Simulation summary

We ran HSEsol+SOC on a film, in (10-10) orientation, of Al3Ca3IrSi2 (roughly 12 angstroms thick, using the ordered phase's crystallographic axes, outermost calcium atoms replaced by strontium) and found that its density of states within about 0.2 eV of the Fermi level is 0.438 states/eV per atom. When AgC2Na [#123] is calculated with PET-OMAD-S (machine-learned potential), the volume is 18.2 Å³ per atom. We ran GGA-PBEsol on a neutral Ti monovacancy (13-fold site) in Al2NiTi6 [#189] (27-atom simulation cell, with respect to the elemental phases) and found that its formation energy is 2.66 eV. When Bi substituting for Te (6-fold site) in Te4O9 [R-3] (1 in 8) is calculated with HSE06+D3(BJ) (remark: doubtful), the net spin moment of the cell is 0.250 μB and the largest spin moment on one atom is 0.020 μB.